Calculated properties

Compound & System & Theory & Remark & ΔH$_r$ at 298 K [eV] \\
\hline
reaction Cu(hfac)(cod)(g) + 3 [Al(CH3)2Cl]2(g) → CuAl2(s) + Al(hfac)(CH3)2(g) + 3 Al(CH3)Cl2(g) + cod(g) + 7/3 CH3CCH(g) + 35/6 H2(g) & cod: 1,5-cyclooctadiene, hfac: hexafluoroacetylacetonate & ωB97M-V with measured sublimation enthalpies and rev-vdW-DF2's formation energy of the solid & this method missed its lab check & 8.50 \\
reaction WO2Cl2(g) + 2 H2(g) + 2/3 NH3(g) → W(s) + 1/3 N2(g) + 2 HCl(g) + 2 H2O(g) & - & CCSD(T) with measured sublimation enthalpies & - & 0.75 \\
reaction Ru(C6H6)(chd)(g) + 6 NH3(g) → Ru(s) + C6H6(g) + 6 HCN(g) + 10 H2(g) & chd: 1,3-cyclohexadiene & CCSD(T) with measured sublimation enthalpies & - & 9.31 \\
the reaction 5 TiCl4(g) + 32 SiHCl3(g) → Ti5Si3(s) + 29 SiCl4(g) + 16 H2(g) & - & CCSD(T) with measured sublimation enthalpies and rev-vdW-DF2's formation energy of the solid & - & -0.44 \\
reaction Pt(acac)2(g) + Si2H6(g) → Pt(s) + 2 SiH3OC(CH3)(CHC(CH3)(O))(g) & acac: acetylacetonate & ωB97M(2) with measured sublimation enthalpies & the same calculation in ωB97M-V missed its lab check & -2.29 \\
reaction 5 Ni(dmap)2(g) + 3 AlI3(g) → Ni5Al3(s) + 5 Hdmap(g) + 5 CH3N(CH3)CH2C(CH3)O(g) + 9/2 I2(g) & Hdmap: 1-dimethylamino-2-propanol, dmap: 1-dimethylamino-2-propoxide & ωB97M(2) with measured sublimation enthalpies and rev-vdW-DF2's formation energy of the solid & the same calculation in ωB97M-V missed its lab check & 9.35 \\
the reaction Ni(CH2CHCH2)Cp(g) + 3/2 (CH3)3CNH2(g) → Ni(s) + 25/6 CH3CHCH2(g) + 3/2 HCN(g) & - & ωB97M(2) with measured sublimation enthalpies & the same calculation in ωB97M-V missed its lab check & 3.76 \\
reaction Rh(EtCp)(chd)(g) + 69/4 O2(g) → Rh(s) + 13 CO2(g) + 17/2 H2O(g) & chd: 1,3-cyclohexadiene & ωB97M-V with measured sublimation enthalpies & this method missed its lab check & -74.89 \\
reaction Ir(MeCp)(chd)(g) + 6 HCOOH(g) → Ir(s) + C6H6(g) + 12 CO(g) + 21/2 H2(g) & chd: 1,3-cyclohexadiene & CCSD(T) with measured sublimation enthalpies & - & 8.29 \\
the reaction Cu(hfac)2(g) + SiH(CH3)3(g) → Cu(s) + Si(CH3)3(OC(CF3)(CHC(CF3)(O)))(g) + Hhfac(g) & Hhfac: hexafluoroacetylacetone (enol), hfac: hexafluoroacetylacetonate & ωB97M-V with measured sublimation enthalpies & this method missed its lab check & -1.42 \\
the reaction Co(iPr-amd)2(g) + 3/2 chd(g) → Co(s) + 21/2 C2H4(g) + 4 HCN(g) & chd: 1,3-cyclohexadiene, iPr-amd: N,N'-diisopropylacetamidinate & ωB97M(2) with measured sublimation enthalpies & the same calculation in ωB97M-V missed its lab check & 11.33 \\
reaction Sc(Me-amd)Cp2(g) + 1/3 Si3H8(g) → ScSi(s) + 2 CpH(g) + C2H4(g) + 2 HCN(g) + 11/6 H2(g) & Me-amd: N,N'-dimethylacetamidinate & CCSD(T) with measured sublimation enthalpies and rev-vdW-DF2's formation energy of the solid & - & 5.57 \\